1. Ba2 Hf1 S8 Sr2 Ti1 [Amm2]: MACE-MPA-0 (machine-learned potential) (remark: doubtful: the cell and its end members may not have kept one structure) energy of mixing from BaSrTiS4 and BaSrHfS4 in the I4mm structure -3.007 meV/atom